Calculated properties

Q: What does BEEF-vdW on rev-vdW-DF2 geometries give for an ordered monolayer of the thiol C10H5F17S (R-SH → RS* + H*, R = 1H,1H,2H,2H-perfluorodecyl, H* on a surface anion) on rutile TiO2, clean (110) surface (molecules packed at 2.61 per nm², 1 to a cell) (remark: not checked against measurements; sensitive to the slab's thickness)?
A: The grafting energy per molecule from the vapour onto the ungrafted surface (favourable when negative) is -1.27 eV.

Q: What does BEEF-vdW on rev-vdW-DF2 geometries give for an ordered monolayer of the phosphonic acid C12H27O3P (R-PO(OH)2 → RPO3H* + H*, R = dodecyl, H* on a surface anion) on rutile SnO2, clean (110) surface (molecules packed at 2.33 per nm², 1 to a cell) (remark: not checked against measurements; sensitive to the slab's thickness; protons moved, so the layer isn't quite the equation's product)?
A: The grafting energy per molecule from the vapour onto the ungrafted surface (favourable when negative) is -3.84 eV.

Task: estimate the rev-vdW-DF2 result for an ordered monolayer of C6H6O (R-OH → RO* + ½ H2, R = phenyl) on bare Pt(111) (5 molecules per nm², 2 per cell) (remark: not checked against measurements).
Answer: grafting energy per molecule from the vapour onto the ungrafted surface (favourable when negative) -0.04 eV, reaction energy per unit area relative to the uncoated surface and gas-phase molecules (negative = favorable) -0.2 eV/nm² and work function of the surface without the monolayer 5.98 eV

Task: estimate the rev-vdW-DF2 result for an ordered monolayer of the alkyne C12H5F17 (R-C≡CH → RCC* + ½ H2, R = 1H,1H,2H,2H-perfluorodecyl) on clean copper (100) surface (molecules packed at 2.25 per nm², 1 to a cell) (remark: not checked against measurements).
Answer: grafting energy per molecule from the vapour onto the ungrafted surface (favourable when negative) -1.69 eV, reaction energy per unit area relative to the uncoated surface and gas-phase molecules (negative = favorable) -3.8 eV/nm² and work function of the surface without the monolayer 4.81 eV

Task: estimate the optB88-vdW on rev-vdW-DF2 geometries result for an ordered monolayer of the alcohol C10H5F17O (R-OH → RO* + ½ H2, R = 1H,1H,2H,2H-perfluorodecyl) on bare (100)-oriented TiN surface (molecules packed at 3.74 per nm², 2 to a cell) (remark: not checked against measurements).
Answer: grafting energy per molecule from the vapour onto the ungrafted surface (favourable when negative) -2.55 eV

Q: What does optB88-vdW on rev-vdW-DF2 geometries give for an ordered monolayer of the phosphonic acid C10H6F17O3P (R-PO(OH)2 → RPO3H* + H*, R = 1H,1H,2H,2H-perfluorodecyl, H* on a surface anion) on bare (10-10)-oriented GaN surface (molecules packed at 2.43 per nm², 2 to a cell) (remark: not checked against measurements; protons moved, so the layer isn't quite the equation's product)?
A: The grafting energy per molecule from the vapour onto the ungrafted surface (favourable when negative) is -6.34 eV.